Computed values

According to r²SCAN + Landauer transport, the Σ3 (22-1)/(001)[1-10] asymmetric tilt grain boundary in CsCl-type NiAl (remark: this method missed its lab check on pure metals' clean boundaries) has a Sharvin-corrected specific resistance of 0.736 fΩ m², a mean electron reflection probability for incidence from the (221̄) grain of 45.0 %, a mean electron reflection probability for incidence from the (001) grain of 40.8 % and a Landauer conductance per unit area of 0.5830 ×10¹⁵ S/m². At the PBEsol + Landauer transport level, the Σ33 (714)[11-2] symmetric tilt grain boundary in bcc Ta (remark: the same calculation in r2SCAN missed its lab check) shows a Sharvin-corrected specific resistance of 0.999 fΩ m², a mean reflection coefficient for electrons of 64.0 % and a Landauer conductance per unit area of 0.6406 ×10¹⁵ S/m².